intermetallic CaYIr4 (F-43m, No. 216)
functional: DFT (r2SCAN)
net magnetization: 0.00 Bohr magnetons per atom

LaTh3S4 (C2/m)
functional: DFT (r2SCAN)
net magnetization: 0.00 Bohr magnetons per atom

Mg4Rh5In (R-3m)
functional: DFT (r2SCAN)
net magnetization: 0.00 Bohr magnetons per atom

AgInSeS (I212121)
functional: HSEsol
net magnetization: 0.00 Bohr magnetons per atom

YZr5 (P-62m)
functional: DFT (r2SCAN)
net magnetization: 0.00 Bohr magnetons per atom

intermetallic NbIrZn (P-62m, No. 189)
functional: DFT (r2SCAN)
net magnetization: 0.00 Bohr magnetons per atom

Fe3Si2O8 (P21/c, No. 14)
functional: DFT (r2SCAN)
net magnetization: 0.00 Bohr magnetons per atom

12R-Cs2NaCrF6
functional: r2SCAN+U
remark: the magnetic order is undecided
net magnetization: 0.30 Bohr magnetons per atom

magnesium tin fluoride Mg2SnF6 (C2/c, No. 15)
functional: hybrid DFT (HSE06)
net magnetization: 0.00 Bohr magnetons per atom

vanadium iron silicide VFe64Si63 (Pm-3m, No. 221)
functional: DFT (r2SCAN)
net magnetization: 0.00 Bohr magnetons per atom

InTi3N2 (P63/mmc)
functional: DFT (r2SCAN)
net magnetization: 0.00 Bohr magnetons per atom

BaPtGe2 (Cmcm)
functional: DFT (r2SCAN)
net magnetization: 0.00 Bohr magnetons per atom

intermetallic Ba3Mg4Ag4 (Immm, No. 71)
functional: DFT (r2SCAN)
net magnetization: 0.00 Bohr magnetons per atom

Ni2CoV3(PO4)6 (R3)
functional: r2SCAN+U
remark: the magnetic order is undecided
net magnetization: 0.11 Bohr magnetons per atom

Ag2PbTe3 (Imm2)
functional: r2SCAN+rVV10
net magnetization: 0.00 Bohr magnetons per atom

yttrium scandium oxide Y2Sc2O (P4/mmm, No. 123)
functional: r2SCAN+rVV10
net magnetization: 0.00 Bohr magnetons per atom

intermetallic Pr4Cu3Bi8 (P-4m2, No. 115)
functional: DFT (r2SCAN)
remark: 4f moments left out
net magnetization: 0.00 Bohr magnetons per atom

Cs2BaP2O7 (P21/c)
functional: r2SCAN+rVV10
net magnetization: 0.00 Bohr magnetons per atom

actinium boride AcB6 (Pm-3m, No. 221)
functional: DFT (r2SCAN)
net magnetization: 0.00 Bohr magnetons per atom

gold aluminum sulfide AuAlS2 (P3m1, No. 156)
functional: DFT (r2SCAN)
net magnetization: 0.00 Bohr magnetons per atom

lead palladium titanium oxide Pb16PdTi15O48 (I4mm, No. 107)
functional: DFT (r2SCAN)
net magnetization: 0.00 Bohr magnetons per atom

zirconium nickel silicide Zr15NiSi16 (Cm, No. 8)
functional: DFT (r2SCAN)
net magnetization: 0.00 Bohr magnetons per atom

chromium bromide CrBr3 (C2/m, No. 12)
functional: r2SCAN+rVV10
remark: the magnetic order is undecided
net magnetization: 0.75 Bohr magnetons per atom
measured: CrBr3 (R-3): saturation moment per atom = 0.75 μB

intermetallic Sc16Co24Ir7Pd (C2/m, No. 12)
functional: DFT (r2SCAN)
net magnetization: 0.00 Bohr magnetons per atom